Simulation summary

WMo in P2/m by GGA-PBEsol → D(E) averaged from about 0.2 eV below to about 0.2 eV above EF 0.524 states/eV per atom
rhombohedral TiNbC2 in R-3m by GGA-PBE → D(E) averaged from about 0.2 eV below to about 0.2 eV above EF 0.323 states/eV per atom, average Fermi velocity 6.099 10⁵ m/s
monoclinic Pd2Au3Cu2Si3 in P2/m, +1.6% strain applied along the [010] axis by GGA-PBE (remark: doubtful: the k-mesh, or the interpolation on it, may be too coarse) → D(E) averaged from about 0.2 eV below to about 0.2 eV above EF 0.313 states/eV per atom
WMoPt2 in Pm, +1.5% uniaxial strain along [001] by GGA-PBEsol → D(E) averaged from about 0.2 eV below to about 0.2 eV above EF 0.754 states/eV per atom, elastic strain energy 3.503 meV per atom, stress along the uniaxial loading direction (positive for tension) 4.829 GPa
hexagonal CrPb in P6_3/mmc, in the unit cell of CrSb by LDA → D(E) averaged from about 0.2 eV below to about 0.2 eV above EF 1.137 states/eV per atom, average Fermi velocity 2.760 10⁵ m/s, spin polarization ratio near the Fermi energy -35.37 %, maximum local spin moment 3.139 Bohr magnetons
trigonal InGaSbCl in P3m1 by LDA+SOC → D(E) averaged from about 0.2 eV below to about 0.2 eV above EF 0.290 states/eV per atom
monoclinic Ag5NiSn2 in Pm by GGA-PBE → D(E) averaged from about 0.2 eV below to about 0.2 eV above EF 0.375 states/eV per atom
B2 AlIr in Pm-3m, on the lattice of AlCu by GGA-PBEsol (remark: doubtful) → D(E) averaged from about 0.2 eV below to about 0.2 eV above EF 0.234 states/eV per atom